Relaxed structures from a DFT study of S on Zn's site in ZnS (F-43m)

They can include metastable forms and reference structures, such as a clean host or a free molecule. Learned potentials proposed many of the starting structures, and made any amorphous part.

A periodic cell (S129Zn127, charge +1, net moment 1 μB), relaxed in HSE06:
256
Lattice="-10.8506 10.8506 10.8506 10.8506 -10.8506 10.8506 10.8506 10.8506 -10.8506" pbc="T T T"
Zn 8.082 10.986 -8.081
S 6.828 9.487 -6.828
Zn 5.426 5.425 -5.426
Zn 8.155 8.138 -5.416
Zn 5.444 10.85 -5.444
S 4.066 4.072 -4.066
S 14.911 4.075 -4.072
S 6.788 6.785 -4.08
S 12.203 6.782 -4.074
S 4.09 9.496 -4.09
S 9.5 9.496 -4.072
S 6.794 12.203 -4.084
S 4.072 14.912 -4.072
Zn 5.426 2.726 -2.707
Zn 10.851 2.71 -2.707
Zn 16.272 2.728 -2.717
Zn 2.716 5.445 -2.716
Zn 8.14 5.428 -2.713
Zn 13.56 5.428 -2.712
Zn 5.435 8.145 -2.719
Zn 10.853 8.135 -2.709
Zn 2.723 10.841 -2.724
Zn 8.144 10.855 -2.712
Zn 5.431 13.552 -2.72
Zn 2.711 16.246 -2.711
S 9.49 1.359 -1.352
S 14.925 1.361 -1.358
S 1.361 4.094 -1.36
S 6.782 4.076 -1.356
S 12.206 4.07 -1.357
S 4.078 6.795 -1.364
S 9.496 6.781 -1.359
S 1.363 9.495 -1.363
S 6.791 9.496 -1.362
S 12.2 9.498 -1.358
S 4.079 12.195 -1.366
S 1.362 14.89 -1.363
S 6.785 14.911 -1.363
S 4.069 17.615 -1.356
S 4.059 1.371 -1.323
Zn 5.434 -0.004 0.01
Zn 10.85 0.005 0
Zn 8.136 2.717 0.002
Zn 13.564 2.717 -0.002
Zn 2.724 2.782 0.026
Zn 0 5.444 0
Zn 10.85 5.424 0
Zn 5.444 5.456 -0.003
Zn 2.716 8.141 -0.003
Zn 8.149 8.146 -0.002
Zn 13.553 8.146 0.002
Zn 0 10.838 0
Zn 5.433 10.845 -0.001
Zn 2.722 13.535 -0.001
Zn 0 16.206 0
Zn 5.443 16.253 0.005
Zn 2.814 18.865 0.137
S 17.64 1.371 1.323
S 4.083 14.893 1.35
S 4.07 -1.348 1.38
S 6.776 1.361 1.358
S 12.211 1.359 1.352
S -1.36 4.094 1.361
S 4.103 4.116 1.367
S 9.494 4.07 1.356
S 14.919 4.076 1.355
S 1.358 6.792 1.358
S 6.798 6.797 1.358
S 12.205 6.781 1.358
S -1.363 9.495 1.363
S 4.072 9.495 1.353
S 9.501 9.499 1.358
S 1.354 12.197 1.354
S 6.791 12.2 1.353
S -1.363 14.891 1.362
S 1.379 17.536 1.379
S 1.479 1.501 1.48
Zn 5.44 -2.719 2.73
Zn 8.136 0 2.707
Zn 13.562 0.004 2.707
Zn 2.746 0.055 2.746
Zn 5.429 2.729 2.717
Zn 10.849 2.709 2.706
Zn 16.274 2.727 2.707
Zn 0.025 2.782 2.724
Zn -2.716 5.446 2.716
Zn 2.719 5.447 2.719
Zn 8.141 5.428 2.711
Zn 13.561 5.428 2.713
Zn -0.003 8.141 2.716
Zn 5.427 8.142 2.709
Zn 10.848 8.135 2.709
Zn -2.724 10.841 2.724
Zn 2.709 10.841 2.709
Zn 8.144 10.851 2.713
Zn -0.001 13.535 2.722
Zn 5.439 13.546 2.716
Zn -2.711 16.246 2.711
Zn 2.753 16.202 2.754
Zn 0.137 18.866 2.812
S 9.492 -4.055 4.053
S 6.785 -1.353 4.07
S 12.212 -1.355 4.059
S 1.38 -1.348 4.07
S 9.497 1.349 4.06
S -1.323 1.372 4.06
S 4.107 1.376 4.107
S 14.935 1.352 4.057
S -4.066 4.072 4.066
S 1.366 4.117 4.103
S 6.791 4.075 4.073
S 12.214 4.059 4.064
S -1.364 6.795 4.079
S 4.075 6.796 4.076
S 9.498 6.781 4.073
S 14.913 6.785 4.079
S -4.091 9.496 4.09
S 1.353 9.495 4.072
S 6.78 9.498 4.066
S 12.201 9.496 4.072
S -1.366 12.196 4.079
S 4.058 12.206 4.059
S -4.072 14.913 4.072
S 1.349 14.893 4.083
S -1.356 17.616 4.068
S 4.07 17.624 4.07
Zn 5.431 -5.428 5.431
Zn 10.853 -5.397 5.408
Zn 2.73 -2.719 5.44
Zn 8.142 -2.709 5.423
Zn 13.569 -2.706 5.416
Zn 0.01 -0.004 5.435
Zn 5.443 -0.001 5.443
Zn 10.851 -0.006 5.417
Zn -2.707 2.727 5.427
Zn 2.717 2.729 5.429
Zn 8.135 2.695 5.411
Zn 13.57 2.702 5.419
Zn -5.426 5.425 5.426
Zn 5.419 5.422 5.419
Zn 10.845 5.401 5.406
Zn -0.003 5.456 5.445
Zn -2.719 8.145 5.435
Zn 2.708 8.142 5.428
Zn 8.119 8.13 5.409
Zn 13.547 8.137 5.416
Zn -5.444 10.85 5.444
Zn -0.001 10.845 5.433
Zn 5.407 10.849 5.407
Zn 10.841 10.846 5.415
Zn 2.715 13.546 5.439
Zn -2.72 13.552 5.432
Zn 0.005 16.253 5.443
S 6.744 12.226 6.744
S 9.484 -6.738 6.751
S 6.775 -4.055 6.775
S 12.214 -4.056 6.772
S 4.07 -1.353 6.785
S 9.497 -1.356 6.778
S 12.216 1.345 6.771
S 1.358 1.361 6.776
S 6.792 1.355 6.792
S 9.501 4.042 6.767
S -1.356 4.076 6.782
S 4.072 4.075 6.791
S -4.08 6.785 6.788
S 1.358 6.797 6.799
S 6.78 6.773 6.78
S 12.207 6.763 6.78
S -6.829 9.487 6.828
S -1.362 9.496 6.791
S 4.065 9.498 6.781
S 9.47 9.501 6.779
S -4.085 12.203 6.794
S 1.353 12.2 6.791
S -1.363 14.911 6.785
Zn 10.712 8.011 8.034
Zn 10.829 -8.071 8.128
Zn 8.132 -5.404 8.132
Zn 5.423 -2.709 8.142
Zn 10.853 -2.709 8.135
Zn 2.707 0 8.137
Zn 8.141 -0.009 8.141
Zn 0.002 2.717 8.136
Zn 5.411 2.695 8.135
Zn 10.851 2.684 8.128
Zn 8.096 5.35 8.096
Zn -2.713 5.428 8.14
Zn 2.711 5.428 8.141
Zn -0.002 8.146 8.149
Zn 5.409 8.13 8.12
Zn -2.712 10.855 8.144
Zn 2.713 10.851 8.144
Zn 8.103 10.9 8.103
Zn -8.084 10.982 8.085
Zn -5.416 8.138 8.154
S 9.372 -9.356 9.373
S 6.751 -6.737 9.485
S 4.053 -4.055 9.492
S 9.492 -4.058 9.492
S 6.778 -1.356 9.497
S 4.06 1.349 9.497
S 9.496 1.347 9.497
S -1.352 1.359 9.49
S 6.767 4.042 9.501
S 1.356 4.07 9.495
S 9.471 6.684 9.47
S -1.359 6.781 9.496
S 4.073 6.781 9.498
S -4.072 9.496 9.501
S 1.358 9.499 9.501
S 6.779 9.501 9.47
S 12.1 9.29 9.596
Zn 8.036 8.013 10.712
Zn 8.128 -8.07 10.83
Zn 2.707 2.71 10.85
Zn 5.407 5.402 10.845
Zn 2.708 8.135 10.848
S 10.851 10.407 10.845
Zn 5.415 10.846 10.84
Zn 5.407 -5.396 10.853
Zn 8.135 -2.709 10.853
Zn 0 0.005 10.85
Zn 5.417 -0.006 10.851
Zn -2.707 2.71 10.851
Zn 8.128 2.684 10.851
Zn 0 5.424 10.851
Zn -2.709 8.135 10.853
S 9.6 9.294 12.096
S 6.772 -4.056 12.214
S 4.059 -1.355 12.212
S 6.771 1.345 12.216
S 1.352 1.359 12.211
S -1.357 4.07 12.207
S 4.064 4.06 12.214
S -4.074 6.782 12.203
S 1.358 6.781 12.205
S 6.781 6.764 12.206
S -1.359 9.498 12.201
S 4.071 9.496 12.201
Zn 5.416 8.137 13.547
Zn 5.415 -2.706 13.569
Zn 2.707 0.004 13.562
Zn -0.002 2.717 13.565
Zn 5.419 2.702 13.57
Zn -2.712 5.428 13.56
Zn 2.712 5.427 13.561
Zn 0.001 8.146 13.553
S -1.358 1.361 14.925
S 4.056 1.352 14.935
S -4.072 4.075 14.911
S 1.355 4.075 14.92
S 4.079 6.785 14.913
Zn -2.717 2.728 16.272
Zn 2.707 2.726 16.275
S 1.323 1.37 17.641

A periodic cell (S129Zn127), relaxed in r2SCAN:
256
Lattice="-10.7804 10.7804 10.7804 10.7804 -10.7804 10.7804 10.7804 10.7804 -10.7804" pbc="T T T"
Zn 10.837 8.077 -8.051
Zn 8.081 10.832 -8.049
S 6.744 9.431 -6.746
Zn 8.093 8.087 -5.391
Zn 5.395 10.778 -5.391
S 4.047 4.041 -4.043
S 6.744 6.738 -4.049
S 12.132 6.739 -4.05
S 4.047 9.431 -4.047
S 9.44 9.434 -4.049
S 6.745 12.126 -4.049
S 4.051 14.816 -4.047
Zn 5.394 2.696 -2.689
Zn 2.701 5.387 -2.689
Zn 8.092 5.391 -2.7
Zn 13.475 5.392 -2.699
Zn 5.397 8.086 -2.699
Zn 10.786 8.086 -2.701
Zn 2.7 10.776 -2.697
Zn 8.091 10.78 -2.701
Zn 5.398 13.47 -2.699
Zn 2.702 16.162 -2.701
S 6.747 4.047 -1.353
S 12.131 4.042 -1.352
S 4.052 6.741 -1.353
S 9.44 6.739 -1.353
S 6.745 9.434 -1.353
S 4.048 12.125 -1.351
S 1.353 14.82 -1.351
S 4.048 1.366 -1.331
S 1.372 4.041 -1.33
S 1.353 9.429 -1.35
Zn 5.39 0.002 0.002
Zn 8.085 2.693 -0.002
Zn 13.476 2.694 -0.003
Zn 0.008 5.383 0.002
Zn 5.409 5.403 -0.003
Zn 10.783 5.389 -0.004
Zn 2.699 8.078 -0.002
Zn 8.096 8.091 -0.006
Zn 0.004 10.774 -0.003
Zn 5.395 10.777 -0.004
Zn 2.7 13.471 -0.004
Zn 2.696 2.689 0.083
S 6.741 1.349 1.349
S 12.133 1.341 1.341
S 17.517 1.345 1.344
S 9.437 4.04 1.342
S 14.828 4.04 1.342
S 1.355 6.734 1.349
S 6.754 6.748 1.343
S 12.133 6.736 1.344
S -1.343 9.429 1.346
S 4.045 9.431 1.342
S 9.44 9.435 1.346
S 1.347 12.127 1.34
S 6.742 12.127 1.344
S -1.345 14.82 1.346
S 4.046 14.822 1.342
S 1.351 17.513 1.343
S 4.049 -1.332 1.367
S 1.396 1.39 1.389
S -1.326 4.043 1.367
S 4.082 4.076 1.356
Zn 5.395 -2.689 2.696
Zn 8.085 -0.002 2.692
Zn 13.476 -0.003 2.694
Zn 2.697 0.084 2.687
Zn 0.09 2.69 2.688
Zn 5.395 2.703 2.701
Zn 10.78 2.684 2.683
Zn 16.17 2.699 2.698
Zn -2.684 5.389 2.696
Zn 2.709 5.388 2.701
Zn 8.088 5.387 2.687
Zn 13.48 5.388 2.69
Zn 0.004 8.079 2.692
Zn 5.393 8.082 2.687
Zn 10.785 8.083 2.691
Zn -2.69 10.777 2.692
Zn 2.69 10.774 2.683
Zn 8.089 10.779 2.691
Zn 0.003 13.471 2.693
Zn 5.394 13.475 2.689
Zn -2.695 16.161 2.694
Zn 2.704 16.166 2.697
S 6.748 -1.352 4.046
S 12.131 -1.351 4.041
S 1.373 -1.329 4.04
S 9.437 1.342 4.039
S 14.828 1.342 4.039
S -1.324 1.367 4.04
S -4.038 4.041 4.04
S 6.752 4.046 4.046
S 12.137 4.024 4.024
S -1.346 6.741 4.046
S 4.052 6.746 4.046
S 9.438 6.732 4.033
S -4.04 9.431 4.04
S 1.347 9.431 4.038
S 6.737 9.432 4.033
S -1.345 12.126 4.041
S 4.03 12.131 4.024
S -4.041 14.817 4.044
S 1.348 14.823 4.038
S -1.344 17.52 4.034
S 4.082 1.357 4.075
S 1.363 4.076 4.075
Zn 10.784 -5.391 5.39
Zn 2.702 -2.689 5.386
Zn 8.092 -2.699 5.391
Zn 13.476 -2.699 5.391
Zn 0.008 0.002 5.382
Zn 5.409 -0.003 5.402
Zn 10.783 -0.003 5.388
Zn -2.683 2.696 5.387
Zn 2.708 2.702 5.387
Zn 8.088 2.687 5.386
Zn 13.481 2.689 5.387
Zn -5.384 5.388 5.387
Zn 0.003 5.403 5.402
Zn 5.393 5.387 5.387
Zn 10.779 5.359 5.359
Zn -2.693 8.086 5.391
Zn 2.692 8.082 5.386
Zn 8.08 8.074 5.371
Zn -5.383 10.778 5.388
Zn 0.002 10.777 5.388
Zn 5.365 10.772 5.359
Zn 10.78 10.774 5.383
Zn -2.692 13.471 5.391
Zn 2.695 13.475 5.387
Zn -5.388 16.168 5.39
Zn 0.003 16.171 5.388
S 6.743 -4.047 6.737
S 12.132 -4.048 6.739
S 4.052 -1.352 6.74
S 9.44 -1.352 6.739
S 1.355 1.349 6.733
S 6.754 1.343 6.748
S 12.133 1.343 6.735
S -1.346 4.046 6.74
S 4.052 4.046 6.745
S 9.438 4.032 6.731
S -4.041 6.737 6.737
S 1.349 6.748 6.748
S 6.74 6.735 6.735
S 12.14 6.693 6.694
S -6.735 9.43 6.736
S -1.346 9.434 6.738
S 4.037 9.432 6.731
S 9.428 9.422 6.719
S -4.042 12.127 6.738
S 1.349 12.128 6.735
S 6.698 12.134 6.693
S -1.343 14.823 6.732
S 4.042 14.825 6.733
Zn 10.759 8.012 8.013
Zn 8.015 10.751 8.011
Zn 10.831 -8.051 8.08
Zn 8.092 -5.389 8.086
Zn 5.396 -2.698 8.085
Zn 10.786 -2.7 8.086
Zn 2.699 -0.002 8.078
Zn 8.096 -0.006 8.09
Zn 0.004 2.692 8.078
Zn 5.392 2.687 8.082
Zn 10.785 2.69 8.082
Zn -2.692 5.39 8.085
Zn 2.692 5.386 8.081
Zn 8.079 5.369 8.073
Zn -5.383 8.086 8.086
Zn 0 8.09 8.09
Zn 5.374 8.072 8.072
Zn -8.044 10.824 8.079
Zn -2.694 10.78 8.085
Zn 2.695 10.78 8.082
Zn 0.002 13.474 8.083
Zn 5.386 13.476 8.08
S 12.201 9.308 9.318
S 9.313 12.19 9.321
S 6.739 -6.739 9.43
S 4.045 -4.045 9.43
S 9.439 -4.047 9.434
S 6.744 -1.352 9.434
S 1.352 -1.349 9.428
S -1.343 1.346 9.428
S 4.045 1.342 9.431
S 9.44 1.346 9.434
S -4.038 4.039 9.43
S 1.347 4.039 9.431
S 6.737 4.032 9.432
S -6.732 6.733 9.43
S -1.346 6.738 9.434
S 4.037 6.731 9.432
S 9.427 6.715 9.421
S -4.041 9.434 9.433
S 1.351 9.434 9.434
S 6.719 9.421 9.42
S -1.345 12.128 9.43
S 4.045 12.128 9.429
S 10.318 10.318 10.323
Zn 8.012 8.008 10.746
Zn 8.077 -8.043 10.829
Zn 5.392 -5.387 10.778
Zn 2.698 -2.695 10.777
Zn 8.091 -2.7 10.78
Zn 0.004 -0.002 10.774
Zn 5.394 -0.003 10.777
Zn -2.689 2.692 10.777
Zn 2.689 2.683 10.774
Zn 8.088 2.69 10.779
Zn -5.381 5.386 10.778
Zn 0.002 5.388 10.777
Zn 5.364 5.359 10.772
Zn 10.78 5.38 10.774
Zn -8.038 8.073 10.827
Zn -2.694 8.085 10.78
Zn 2.695 8.082 10.779
Zn -0.001 10.778 10.777
Zn 5.385 10.774 10.774
S 6.744 -4.047 12.127
S 4.047 -1.35 12.126
S 1.347 1.341 12.128
S 6.741 1.344 12.127
S -1.344 4.041 12.126
S 4.03 4.024 12.131
S -4.041 6.738 12.127
S 1.349 6.735 12.128
S 6.699 6.694 12.134
S -1.345 9.431 12.127
S 4.045 9.43 12.127
S 9.323 9.321 12.176
Zn 5.397 -2.698 13.471
Zn 2.699 -0.003 13.472
Zn 0.003 2.693 13.472
Zn 5.393 2.689 13.475
Zn -2.692 5.391 13.471
Zn 2.695 5.387 13.476
Zn 0.002 8.084 13.474
Zn 5.386 8.08 13.475
S 4.05 -4.046 14.817
S 1.352 -1.35 14.821
S -1.345 1.346 14.821
S 4.044 1.343 14.824
S -4.041 4.044 14.817
S 1.348 4.038 14.824
S -6.734 6.737 14.821
S -1.343 6.734 14.822
S 4.042 6.734 14.825
Zn 2.701 -2.7 16.162
Zn -2.695 2.695 16.162
Zn 2.702 2.696 16.169
Zn -5.387 5.39 16.168
S 1.349 1.343 17.518
S -1.345 4.037 17.518

A periodic cell (S129Zn127), relaxed in HSE06:
256
Lattice="-10.8506 10.8506 10.8506 10.8506 -10.8506 10.8506 10.8506 10.8506 -10.8506" pbc="T T T"
S 9.546 9.53 -9.276
Zn 8.057 10.973 -8.057
Zn 10.924 8.052 -8.016
S 6.787 9.498 -6.766
S 9.49 6.748 -6.73
Zn 5.424 5.422 -5.422
Zn 10.859 5.394 -5.388
Zn 8.138 8.135 -5.399
Zn 5.415 10.851 -5.408
S 6.775 6.776 -4.058
S 4.066 9.487 -4.06
S 9.487 4.053 -4.048
S 12.205 6.767 -4.041
S 9.489 9.489 -4.044
S 6.771 12.2 -4.046
Zn 8.127 5.414 -2.7
Zn 13.57 5.411 -2.696
Zn 5.414 8.125 -2.699
Zn 10.849 8.128 -2.691
Zn 8.131 10.847 -2.69
Zn 5.415 13.565 -2.7
S 6.763 4.052 -1.352
S 4.054 6.761 -1.352
S 4.06 12.206 -1.351
S 12.207 4.057 -1.349
S 9.485 6.77 -1.346
S 6.771 9.485 -1.346
Zn 2.672 2.685 -0.062
Zn 16.287 0.007 -0.001
Zn 8.132 2.701 -0.002
Zn 13.571 2.702 -0.002
Zn 5.391 5.389 0.005
Zn 10.85 5.415 0.004
Zn 2.705 8.13 -0.002
Zn 8.124 8.123 0.009
Zn 0.006 10.849 -0.004
Zn 5.417 10.849 0.005
Zn 2.707 13.57 -0.001
Zn 0.011 16.287 0.003
S 0.386 -0.386 0.598
S 17.63 1.39 1.342
S 6.756 6.754 1.349
S 9.491 -1.352 1.354
S 14.93 -1.351 1.355
S 6.773 1.348 1.355
S 12.212 1.344 1.35
S 4.014 4.007 1.357
S 9.488 4.056 1.352
S 14.917 4.069 1.352
S 1.351 6.771 1.355
S 12.203 6.777 1.354
S -1.344 9.489 1.35
S 4.058 9.486 1.353
S 9.487 9.486 1.354
S 1.352 12.21 1.354
S 6.777 12.204 1.355
S -1.348 14.928 1.355
S 4.068 14.918 1.356
S 1.369 17.641 1.359
S 1.321 1.304 1.574
Zn 10.854 -2.704 2.706
Zn 16.284 -2.7 2.71
Zn 8.135 -0.003 2.715
Zn 13.568 -0.002 2.714
Zn 5.427 2.7 2.716
Zn 10.848 2.695 2.7
Zn 16.27 2.724 2.712
Zn 2.7 5.417 2.711
Zn 8.131 5.416 2.704
Zn 13.562 5.421 2.706
Zn 0.002 8.133 2.714
Zn 5.415 8.127 2.704
Zn 10.848 8.135 2.711
Zn 2.703 10.847 2.706
Zn 8.135 10.849 2.711
Zn -2.696 10.852 2.7
Zn 0.002 13.566 2.715
Zn 5.421 13.561 2.711
Zn -2.7 16.274 2.716
Zn 2.719 16.274 2.714
Zn 2.799 -0.074 2.835
Zn -0.123 2.793 2.793
S 12.21 4.045 4.046
S -4.045 9.491 4.046
S 4.069 -4.069 4.076
S 9.496 -4.056 4.055
S 14.934 -4.062 4.064
S 1.377 -1.377 4.15
S 6.78 -1.357 4.072
S 12.212 -1.356 4.07
S -1.375 1.375 4.146
S 4.102 1.36 4.12
S 9.492 1.353 4.069
S 14.926 1.352 4.069
S -4.07 4.069 4.077
S 1.352 4.064 4.085
S 6.775 4.064 4.067
S -1.352 6.775 4.069
S 4.062 6.767 4.064
S 9.485 6.772 4.053
S 1.356 9.489 4.07
S 6.77 9.485 4.051
S -1.353 12.209 4.069
S 4.055 12.205 4.055
S -4.064 14.926 4.067
S 1.357 14.921 4.072
Zn 8.141 -2.714 5.423
Zn 13.566 -2.716 5.425
Zn 10.852 -0.001 5.426
Zn 8.139 2.714 5.427
Zn 13.565 2.708 5.421
Zn -0.001 5.436 5.443
Zn 5.429 5.427 5.428
Zn 10.848 5.399 5.387
Zn -2.709 8.136 5.421
Zn 2.716 8.135 5.425
Zn 8.137 8.143 5.409
Zn 0.001 10.849 5.426
Zn 5.415 10.848 5.403
Zn -2.714 13.562 5.427
Zn 2.714 13.56 5.423
Zn 2.741 -2.742 5.483
Zn 0.005 -0.005 5.474
Zn 5.456 -0.009 5.463
Zn -2.742 2.742 5.481
Zn 2.715 2.713 5.451
S 12.217 6.734 6.718
S 6.753 12.214 6.736
S 6.779 -4.062 6.776
S 12.211 -4.075 6.777
S 4.084 -1.355 6.81
S 9.498 -1.359 6.782
S 1.362 1.361 6.806
S 6.798 1.363 6.803
S 12.207 1.357 6.781
S -1.35 4.079 6.804
S 4.074 4.075 6.793
S 9.494 4.073 6.779
S 14.923 4.06 6.775
S -4.06 6.778 6.775
S 1.363 6.784 6.79
S 6.787 6.786 6.778
S -1.357 9.494 6.781
S 4.075 9.49 6.777
S 9.479 9.499 6.754
S -4.074 12.207 6.779
S 1.359 12.203 6.782
S 4.062 14.922 6.776
Zn 10.866 8.125 8.048
Zn 8.136 -5.433 8.12
Zn 13.547 -5.447 8.139
Zn 10.851 -2.723 8.134
Zn 8.153 -0.003 8.148
Zn 13.559 0 8.14
Zn 10.855 2.721 8.135
Zn 8.151 5.443 8.138
Zn 13.568 5.43 8.123
Zn -5.43 8.133 8.123
Zn 0 8.142 8.14
Zn 5.447 8.154 8.139
Zn -2.721 10.846 8.135
Zn 2.722 10.85 8.134
Zn 8.166 10.929 8.116
Zn -5.443 13.55 8.138
Zn 0.003 13.548 8.148
Zn 5.433 13.565 8.12
Zn 5.439 -2.719 8.154
Zn 2.722 0.001 8.16
Zn 0.003 2.72 8.16
Zn 5.436 2.724 8.151
Zn -2.715 5.435 8.15
Zn 2.725 5.436 8.152
S 6.75 -6.751 9.475
S 12.172 -6.807 9.483
S 4.062 -4.062 9.499
S 9.495 -4.079 9.488
S 1.355 -1.356 9.502
S 6.793 -1.356 9.502
S 12.206 -1.363 9.491
S -1.353 1.352 9.503
S 4.08 1.365 9.504
S 9.505 1.361 9.495
S -4.056 4.055 9.495
S 1.366 4.079 9.504
S 6.798 4.087 9.499
S 12.208 4.079 9.491
S -6.74 6.739 9.481
S -1.355 6.79 9.5
S 4.09 6.797 9.499
S 9.524 6.808 9.486
S -4.079 9.493 9.491
S 1.362 9.495 9.491
S 6.806 9.529 9.483
S -6.808 12.177 9.486
S -1.362 12.196 9.495
S 4.078 12.206 9.488
Zn 8.147 -8.147 10.749
Zn 5.418 -5.418 10.848
Zn 8.149 -2.721 10.849
Zn 8.149 2.718 10.849
Zn -8.12 8.12 10.796
Zn 2.721 8.145 10.848
Zn 8.166 8.178 10.788
Zn 0.001 10.844 10.847
Zn 10.844 -5.437 10.85
Zn 2.711 -2.711 10.858
Zn 0.001 -0.002 10.862
Zn 5.435 0.001 10.855
Zn -2.708 2.707 10.859
Zn 2.727 2.726 10.86
Zn -5.407 5.407 10.851
Zn 0.001 5.434 10.856
Zn 5.462 5.46 10.856
Zn -2.72 8.144 10.85
Zn -5.437 10.84 10.854
S 9.46 -6.78 12.193
S 6.782 -4.067 12.202
S 4.073 -1.353 12.205
S 1.364 1.364 12.204
S 6.794 1.362 12.203
S -1.354 4.073 12.206
S 4.096 4.095 12.2
S -4.068 6.782 12.206
S 1.364 6.792 12.203
S 6.844 6.837 12.207
S -6.79 9.482 12.21
Zn 8.126 -5.42 13.563
Zn 5.43 -2.711 13.557
Zn 2.715 0.002 13.562
Zn 0.002 2.715 13.562
Zn 5.434 2.719 13.555
Zn -2.711 5.429 13.561
Zn 2.723 5.436 13.555
Zn -5.424 8.132 13.564
S 4.077 -4.077 14.902
S 1.358 -1.358 14.908
S -1.359 1.358 14.907
S 4.079 1.365 14.904
S -4.076 4.075 14.905
S 1.366 4.081 14.901
Zn 5.451 0.002 16.238
Zn 5.422 -5.422 16.276
Zn 2.719 -2.72 16.257
Zn 0 0 16.268
Zn -2.719 2.719 16.263
Zn 2.708 2.713 16.26
Zn -5.422 5.422 16.276
Zn 0.003 5.436 16.253
S 4.116 -1.366 17.569
S 1.352 1.372 17.604
S -1.363 4.098 17.587
S 4.065 4.064 17.629
Zn 2.726 -0.016 18.898
Zn -0.078 2.684 18.966
S 1.512 -1.513 20.128
S -1.399 1.399 20.286
